{"formula": "Cs₂ZnF₄", "sg": "I4/mmm", "xc": "HSE", "theoretical minimum direct band gap [eV]": 7.819}
{"formula": "Zr₂SnPtSe₈", "sg": "P3m1", "case": "(0001) plane strained biaxially by +1%", "xc": "HSE06+D3(BJ)", "theoretical minimum direct band gap [eV]": 1.071, "strain energy [meV atom⁻¹]": 2.223, "average in-plane stress (tensile positive) [GPa]": 1.524}